formula  space group  functional  lutetium 5d density of states at the Fermi energy per eV per lutetium atom  lutetium 4f density of states at the Fermi energy per eV per lutetium atom  osmium 5d density of states at the Fermi energy per eV per osmium atom
orthorhombic Lu3Os  Pnma, #62  r2SCAN meta-GGA  0.61  0.003  0.23